First-principles data

Crystal & Case & Functional & Remark & Clamped-ion piezoelectric constant e33 [C/m²] & Internal-strain part of the piezoelectric constant e33 [C/m²] \\
\hline
polar orthorhombic (Pca21) Hf0.5Zr0.5O2 with N on 3.12% of the anion sites and compensating vacancies on 1.56% of the O sites & (001) film at -2% biaxial strain, one quasi-random Hf16Zr16O61N2 cell, single domain, axis 1 the long one and 3 along the polarization as counted from fluorite & r²SCAN+rVV10 & functionals disagree widely & 0.65 & -1.22 \\